First-principles data

At the r²SCAN level, Ga4PAs3 (space group Pc) (+3% biaxial strain in the (010) plane) shows a directionally averaged hole effective mass (harmonic mean) of 0.121 m0. According to r²SCAN, ordered Ba$_{0.5}$Ca$_{0.5}$SnO$_3$ (space group No. 123) (remark: doubtful) has a directionally averaged hole effective mass (harmonic mean) of 1.121 m0. According to DFT-LDA, Ge2SSe (space group Amm2) (remark: doubtful) has a directionally averaged hole effective mass (harmonic mean) of 0.128 m0. At the GGA-PBE level, CuAu-I Al$_{0.5}$In$_{0.5}$As (+0.8% uniaxial strain along [110]) shows a directionally averaged hole effective mass (harmonic mean) of 0.117 m0, an E(ε) − E(0) of 0.321 meV/atom and an applied uniaxial stress (σ > 0 for tension) of 0.483 GPa.